Simulation summary

At the r²SCAN+rVV10 level, SrIn2Se2S2 (space group Cccm) shows a magnetic moment of 0.0 Bohr magnetons per atom. At the r²SCAN level, Ti5Mo (space group P-1) shows a magnetic moment of 0.0 Bohr magnetons per atom. According to r²SCAN, Mg6AgGa3 (space group P21/m) has a magnetic moment of 0.0 Bohr magnetons per atom. At the r²SCAN level, Hf2Rh3In2 (space group R-3m) shows a magnetic moment of 0.0 Bohr magnetons per atom.